bare (111) face of copper, reaction Ru(tmm)(CO)3 → Ru(tmm)(CO)2* + CO* (Ru(tmm)(CO)3 = tricarbonyl(trimethylenemethane)ruthenium) at a full inhibitor layer of hexanethiol (bound by HexSH → C6H13S* + ½ H2; 6.1 per nm²), less one molecule per cell,, cell footprint 1.48 nm², gas pressure set to 10 Pa
functional: transition-state theory on r2SCAN+rVV10
remark: not checked against measurements; an unconfirmed saddle; the inhibitors move aside, over an unknown barrier; the product can fall back, so it assumes a further step that takes 1 s; with estimated vibrations
log10(r_net / s⁻¹) per site at 150 °C, competing reactions neglected: -36.7
log10(r_net / s⁻¹) per site at 250 °C, competing reactions neglected: -32.2
log10(r_net / s⁻¹) per site at 350 °C, competing reactions neglected: -29.2

a-Si3N4 surface bearing 4.3 NH2 groups and 4.3 NH groups per nm², reaction N-H* + MoCl5 → N-MoCl4* + HCl at a full inhibitor layer of acetic acid (bound by AcOH + NH2* → C2H3O2* + NH3; 4.3 per nm²), less one molecule per cell,, cell footprint 1.16 nm², gas pressure set to 10 Pa
functional: transition-state theory on rev-vdW-DF2//r2SCAN+rVV10
remark: not checked against measurements; a higher saddle may lie on the way; from a constrained structure, not a true saddle; its edge-sharing tetrahedra may be unusually reactive; one patch of a glass that a learned potential made; the by-product is still bonded; the slab has a lower form; with estimated vibrations
log10(r_net / s⁻¹) per site at 250 °C, competing reactions neglected: 3.4
log10(r_net / s⁻¹) per site at 400 °C, competing reactions neglected: 2.3
log10(r_net / s⁻¹) per site at 550 °C, competing reactions neglected: 1.5

bare Ru(0001), reaction RuO4 → RuO3* + O* at a full inhibitor layer of methanethiol (bound by MeSH → CH3S* + ½ H2; 6.3 per nm²), less one molecule per cell,, 1.57 nm² cell, gas at 10 Pa
functional: transition-state theory on optB88-vdW//r2SCAN+rVV10
remark: not checked against measurements; from a constrained structure, not a true saddle; its electronic state is in doubt; the inhibitors move aside, over an unknown barrier; with estimated vibrations
log10(r_net / s⁻¹) per site at 150 °C, competing reactions neglected: 4.3
log10(r_net / s⁻¹) per site at 250 °C, competing reactions neglected: 4.3
log10(r_net / s⁻¹) per site at 350 °C, competing reactions neglected: 4.2

bare (110) face of tungsten, reaction benzotriazole → C6H4N3* + H* (by C-H scission), cell footprint 1.13 nm², gas pressure set to 10 Pa
functional: transition-state theory on optB88-vdW//r2SCAN+rVV10
remark: r2SCAN+rVV10 missed its lab check on sticking probabilities; assumes that the H is carried off; with estimated vibrations
log10(r_net / s⁻¹) per site at 150 °C, competing reactions neglected: 4.3
log10(r_net / s⁻¹) per site at 250 °C, competing reactions neglected: 4.3
log10(r_net / s⁻¹) per site at 350 °C, competing reactions neglected: 4.3
log10(r_net / s⁻¹) per site at 450 °C, competing reactions neglected: 4.3

amorphous Ta2O5 surface with an OH density of 4.7 nm⁻², reaction C3H9OSi* + H2 → C3H10OSi + H* at a full inhibitor layer of (dimethylamino)trimethylsilane (bound by SiMe3(NMe2) + H* → SiC3H9* + C2H7N; 3.9 per nm²), cell footprint 1.27 nm², gas pressure set to 10 Pa
functional: transition-state theory on optB88-vdW//r2SCAN+rVV10
remark: r2SCAN+rVV10 missed its lab check on layers' densities and losses; one patch of a glass that a learned potential made; the loss may only thin the layer; the slab has a lower form
log10(r_net / s⁻¹) per site at 150 °C, competing reactions neglected: -18.2
log10(r_net / s⁻¹) per site at 250 °C, competing reactions neglected: -14.0
log10(r_net / s⁻¹) per site at 350 °C, competing reactions neglected: -11.3
log10(r_net / s⁻¹) per site at 450 °C, competing reactions neglected: -9.4

amorphous SiO2 surface with an OH density of 4.1 nm⁻², reaction O-H* + InMe3 → O-InMe2* + CH4 (InMe3 = trimethylindium), cell footprint 1.45 nm², gas pressure set to 10 Pa
functional: transition-state theory on rev-vdW-DF2//r2SCAN+rVV10
remark: this method missed its lab check on sticking probabilities; one patch of a glass that a learned potential made; the slab has a lower form
log10(r_net / s⁻¹) per site at 150 °C, competing reactions neglected: 4.2
log10(r_net / s⁻¹) per site at 250 °C, competing reactions neglected: 3.7
log10(r_net / s⁻¹) per site at 350 °C, competing reactions neglected: 3.0
log10(r_net / s⁻¹) per site at 450 °C, competing reactions neglected: 2.5

amorphous HfO2 with 6.7 OH per nm², reaction GaMe3 → GaMe2* + Me* (GaMe3 = trimethylgallium), 1.19 nm² cell, gas at 10 Pa
functional: transition-state theory on optB88-vdW//r2SCAN+rVV10
remark: r2SCAN+rVV10 missed its lab check on sticking probabilities; one patch of a glass that a learned potential made; the product can fall back, so it assumes a further step that takes 1 s; with estimated vibrations
log10(r_net / s⁻¹) per site at 150 °C, competing reactions neglected: -6.1
log10(r_net / s⁻¹) per site at 250 °C, competing reactions neglected: -7.8
log10(r_net / s⁻¹) per site at 350 °C, competing reactions neglected: -8.9
log10(r_net / s⁻¹) per site at 450 °C, competing reactions neglected: -9.8

amorphous Al2O3 with 7.2 OH per nm², reaction [C4H10O3Si]H* + MoO2Cl2 → [C4H10O3Si]MoO2Cl* + HCl at a full inhibitor layer of butyltrihydroxysilane (bound by Si(nBu)(OH)3 + OH* → SiC4H11O3* + H2O; 3.6 per nm²), 1.11 nm² cell, gas at 10 Pa
functional: transition-state theory on optB88-vdW//r2SCAN+rVV10
remark: not checked against measurements; an unconfirmed saddle; one patch of a glass that a learned potential made; the slab has a lower form; with estimated vibrations
log10(r_net / s⁻¹) per site at 250 °C, competing reactions neglected: -1.0
log10(r_net / s⁻¹) per site at 400 °C, competing reactions neglected: -0.8
log10(r_net / s⁻¹) per site at 550 °C, competing reactions neglected: -0.7

dimerized Si(100)-(2×1) surface saturated with one H atom per dimer atom, reaction Ru(C6H6)(chd) → Ru(C6H6)* + chd (Ru(C6H6)(chd) = (benzene)(1,3-cyclohexadiene)ruthenium), cell footprint 1.18 nm², gas pressure set to 10 Pa
functional: transition-state theory on r2SCAN+rVV10
remark: this method missed its lab check on sticking probabilities; a lower path may exist; from a constrained structure, not a true saddle; the adsorbed product is no minimum; the products lie above the transition state; with estimated vibrations
log10(r_net / s⁻¹) per site at 150 °C, competing reactions neglected: -13.3
log10(r_net / s⁻¹) per site at 250 °C, competing reactions neglected: -10.9
log10(r_net / s⁻¹) per site at 350 °C, competing reactions neglected: -9.3
log10(r_net / s⁻¹) per site at 450 °C, competing reactions neglected: -8.0

amorphous TiO2 surface with an OH density of 4.1 nm⁻², reaction MoCl5 → MoCl4* + Cl* at a full inhibitor layer of (dimethylamino)trimethylsilane (bound by SiMe3(NMe2) + H* → SiC3H9* + C2H7N; 3.4 per nm²), less one molecule per cell,, cell footprint 1.46 nm², gas pressure set to 10 Pa
functional: transition-state theory on rev-vdW-DF2//r2SCAN+rVV10
remark: not checked against measurements; a product has no bond to the surface, and might desorb; from a constrained structure, not a true saddle; one patch of a glass that a learned potential made; the product can fall back, so it assumes a further step that takes 1 s; with estimated vibrations
log10(r_net / s⁻¹) per site at 250 °C, competing reactions neglected: -4.6
log10(r_net / s⁻¹) per site at 400 °C, competing reactions neglected: -6.7
log10(r_net / s⁻¹) per site at 550 °C, competing reactions neglected: -8.0

Cu2O(100) surface bearing 5.6 bridging OH groups per nm², representing the native oxide of copper, reaction O-H* + Hf(NMe2)4 → O-Hf(NMe2)3* + HNMe2 (Hf(NMe2)4 = tetrakis(dimethylamido)hafnium) at a full inhibitor layer of butylphosphonic acid (bound by BuPO3H2 + OH* → PC4H10O3* + H2O; 5.6 per nm²), less one molecule per cell,, cell footprint 1.43 nm², gas pressure set to 10 Pa
functional: transition-state theory on rev-vdW-DF2//r2SCAN+rVV10
remark: not checked against measurements; a surface atom is drawn up, over an unknown barrier; from a constrained structure, not a true saddle; the final products' energy is unknown; the reference layer relaxed to a lower form; with estimated vibrations
log10(r_net / s⁻¹) per site at 150 °C, competing reactions neglected: -87.1
log10(r_net / s⁻¹) per site at 250 °C, competing reactions neglected: -71.5
log10(r_net / s⁻¹) per site at 350 °C, competing reactions neglected: -60.9

bare (110) face of molybdenum, reaction GaCl3 → GaCl2* + Cl* at a full inhibitor layer of butanethiol (bound by BuSH → C4H9S* + ½ H2; 5.9 per nm²), cell footprint 1.54 nm², gas pressure set to 10 Pa
functional: transition-state theory on rev-vdW-DF2//r2SCAN+rVV10
remark: not checked against measurements; from a constrained structure, not a true saddle; other bonds change too; the inhibitors move aside, over an unknown barrier; the top may be a constrained point on the way into the layer; with estimated vibrations
log10(r_net / s⁻¹) per site at 150 °C, competing reactions neglected: -17.4
log10(r_net / s⁻¹) per site at 250 °C, competing reactions neglected: -14.1
log10(r_net / s⁻¹) per site at 350 °C, competing reactions neglected: -11.9